DFT results

We ran WC on a 2D slab of Cu₂Sb₂Se₅ and found that its calculated electronic band gap is 0.0 eV.